Compound	Symmetry	Case	Method	Remark	Result
wurtzite AlN	P63mc	-	GGA-PBE	-	hole mass (harmonic mean over directions) 0.666 m_e
calcite-type ScBO3	-	strained +3.6% in shear between [0001] and [1-100]	revPBE	doubtful	hole mass (harmonic mean over directions) 1.826 m_e
CaHCl	-	2D slab	r2SCAN+D3(BJ)-ATM+SOC	-	hole mass (harmonic mean over directions) 3.605 m_e
tetragonal SnSiC2	P-4m2	+1.6% [100] uniaxial strain	GGA-PBE	-	hole mass (harmonic mean over directions) 0.369 m_e; energy relative to the unstrained cell 3.056 meV/atom; uniaxial stress, positive in tension 4.788 GPa
trigonal InScO3	P3m1	(11-20) biaxial strain, ε = -1.2%	GGA-PBEsol	doubtful	hole mass (harmonic mean over directions) 1.252 m_e
tetragonal Cs2SnBrClI4	I4mm	(001) biaxial strain, ε = +1.5%	r²SCAN	doubtful	hole mass (harmonic mean over directions) 0.894 m_e
rhombohedral Mg4Zn4S5Se3	R3m	(0001) biaxial strain, ε = -3%	GGA-PBEsol	-	hole mass (harmonic mean over directions) 0.539 m_e; energy relative to the unstrained cell 15.14 meV/atom; mean in-plane stress, positive in tension -3.712 GPa
monoclinic SiGe5N8	Pm	-	PBEsol+D3(BJ)	doubtful	hole mass (harmonic mean over directions) 1.513 m_e
tetragonal Sc2PbZrO6	P4/mmm	-	GGA-PBE	doubtful	hole mass (harmonic mean over directions) 1.113 m_e
Y2GeSiO7	Cm	+1.5% uniaxial strain along [001]	GGA-PBE	doubtful	hole mass (harmonic mean over directions) 3.485 m_e
trigonal BaCaRe2H18	P-3m1	uniaxially strained by +3.6% along [0001], zero transverse strain	GGA-PBE	-	hole mass (harmonic mean over directions) 0.687 m_e; energy relative to the unstrained cell 1.822 meV/atom; uniaxial stress, positive in tension 2.723 GPa
trigonal Mg3O2S	P-3m1	-	revTPSS	-	hole mass (harmonic mean over directions) 0.501 m_e
tetragonal GeSc2Se4	I-4m2	-	GGA-PBE	-	hole mass (harmonic mean over directions) 0.497 m_e
hexagonal In2GaAlS6	P-6m2	-	SCAN	-	hole mass (harmonic mean over directions) 1.095 m_e
triclinic ZrSn2Si3O12	P1	-	GGA-PBEsol	doubtful	hole mass (harmonic mean over directions) 7.833 m_e
tetragonal ZrTiO4	P-4m2	-	LAK	doubtful	hole mass (harmonic mean over directions) 1.265 m_e
tetragonal BaSrHf2O6	P4/mmm	under biaxial strain of +2% in the (001) plane, other dimensions fixed	GGA-PBE	doubtful	hole mass (harmonic mean over directions) 1.308 m_e; energy relative to the unstrained cell 13.40 meV/atom
tetragonal Pb2BiNbO6	I4/m	-	mBJ	-	hole mass (harmonic mean over directions) 0.454 m_e
tetragonal LiLaMo2O8	I-4	under 2 GPa pressure	GGA-PBE	doubtful	hole mass (harmonic mean over directions) 2.190 m_e
tetragonal Sr2HfSnO6	I4/m	-	LDA	doubtful	hole mass (harmonic mean over directions) 2.507 m_e
monoclinic TaVO5	P21/m	(010) biaxial strain, ε = -1.5%	r²SCAN	-	hole mass (harmonic mean over directions) 2.280 m_e; energy relative to the unstrained cell 5.510 meV/atom; mean in-plane stress, positive in tension -4.639 GPa
tetragonal MgLaYO4	I4mm	-	SCAN	-	hole mass (harmonic mean over directions) 1.748 m_e
NaMgHBr2	Pmmm	-	GGA-PBEsol	-	hole mass (harmonic mean over directions) 1.167 m_e
trigonal Y2InGa3N6	P31m	-	r2SCAN+rVV10	doubtful	hole mass (harmonic mean over directions) 4.000 m_e